Crystal  Space group  Method  Result
RbReO3S  P21/c  r2SCAN  mass density 4.45 g/cm3; decomposition energy ΔEd (compound minus competing phases) 71 meV atom⁻¹; cohesive energy per atom 4.94 eV per atom
PbHg26Cd6Se32 (lead mercury cadmium selenide)  P-43m, no. 215  r2SCAN+rVV10  magnetization M 0.00 Bohr magnetons per atom
LaVO4 (lanthanum vanadium oxide)  I41/a, no. 88  derived from the study of a defect (r2SCAN, against HSE06's band edges), and from the study of self-trapping (r2SCAN, with the carrier's self-interaction removed)  energy cost of replacing a hole with a proton -1.53 eV
Cu15O14(O2)  P-1, no. 2  r2SCAN+U+rVV10  magnetization M 0.00 Bohr magnetons per atom